DFT results

V_O near the GeO₂/Ge(001) interface, 1.5 Å into the amorphous GeO2 from interface 1, at a site bonded to 2 Ge by HSE06 (remark: one site in one model; shallow levels aren't counted) → q for all E_F within the Ge band gap 0.00 e